DFT results

amorphous InGaZnO<sub>4</sub> cooled from the melt at 3 K/ps, O atom (bonded to 3 Ga; 2.48 Å from the defect) at interstitial H (charge -1; as H on metal; nearest metals Zn at 1.6 Å, Ga at 2.0 Å, Zn at 2.2 Å, Zn at 2.8 Å and Ga at 2.9 Å) by HSE06 on r²SCAN geometries (remark: such values missed their lab check; a learned potential made the glass; usually not the lowest form at this charge) -> C_Q (e²qQ/h) of ¹⁷O 6.49 MHz
ferroelectric Pca21-phase Hf<sub>0.5</sub>Zr<sub>0.5</sub>O<sub>2</sub> with uncompensated V_O (1.56% of O sites), in-plane lattice fixed to the polar phase's (001) plane at -2% biaxial strain, most stable orientation of this phase, one Hf<sub>16</sub>Zr<sub>16</sub>O<sub>63</sub> special quasirandom structure by HSE06 on r²SCAN+rVV10 geometries (remark: not checked against measurements) -> energy above the polar Pca2_1 film -25.6 meV per formula unit
single gas-phase pair of neutral Na and Os atoms, lowest state found, V(r)/(Z_1Z_2e²/4πε_0r) by scalar-relativistic r²SCAN (remark: not checked against measurements) -> Coulomb screening function at an internuclear distance of 0.25 Å 0.165, Coulomb screening function at an internuclear distance of 0.3 Å 0.126, Coulomb screening function at an internuclear distance of 0.35 Å 0.0985, Coulomb screening function at an internuclear distance of 0.4 Å 0.0783, Coulomb screening function at an internuclear distance of 0.45 Å 0.0630, Coulomb screening function at an internuclear distance of 0.5 Å 0.0508
GaN, V<sub>Ga</sub>–V<sub>N</sub> pair, charge +2, spin 1, about Cs symmetry, nucleus: Ga with 4 N at 1.93 to 1.94 Å, 1.93 Å from the atom with the most spin, mean of 2 alike by HSE -> integrated spin magnetization in the atom's Voronoi volume 0.000 electrons, s contribution to the site's PAW-sphere spin magnetisation -0.005 electrons, p-projected spin magnetization within the atom's PAW sphere -0.008 electrons, d-orbital spin population in the atom's PAW sphere 0.010 electrons
dissociative ionization of gas-phase ZrF<sub>4</sub>(OH<sub>2</sub>) by electron impact to give ZrF<sub>3</sub>(OH<sub>2</sub>)⁺ + F + 2e⁻ by B2GP-PLYP-D3(BJ)//ωB97X-D3(BJ) (remark: not checked against measurements) -> 0 K thermochemical threshold energy 12.98 eV
4-atom Sn cluster on the clean buckled-dimer Si(100)-p(2×2) surface, lowest-energy isomer identified, without surface reaction by r²SCAN+rVV10 (remark: this method missed its lab check; the flat form isn't level) -> E<sub>bind</sub> per atom, free-atom reference (positive = stable) 3.77 eV, fragmentation energy into adsorbed clusters of 2 and 2 atoms 0.00 eV
a free-standing (110) film of 10 cation layers cut from zinc blende (F-43m) AlN, indexed on a 4.4 × 4.4 × 4.4 Å cell, 2×2 cell, with 5 H2O taken up on each face per 54 Å² cell by LDA on r²SCAN+rVV10 geometries (remark: the same calculation in r2SCAN+rVV10 missed its lab check) -> specific surface energy (mean of both faces, relative to the crystal and free H2O at 0 K) -1.84 J/m2, ΔE<sub>ads</sub> per H<sub>2</sub>O vs. the bare slab (exothermic if negative) -2.978 eV
clean amorphous HfO<sub>2</sub>, reaction [C2H6N]* + MoO2Cl2 → Cl* + [C2H6N]MoO2Cl at a full inhibitor layer of (dimethylamino)trimethylsilane (bound by SiMe3(NMe2) → SiC3H9* + C2H6N*; 0.8 per nm²), cell footprint 1.19 nm² by optB88-vdW//r²SCAN+rVV10 (remark: not checked against measurements; from a constrained structure, not a true saddle; one patch of a glass that a learned potential made) -> ΔE‡ relative to the separated reactants -0.22 eV, activation energy from the adsorbed state 1.27 eV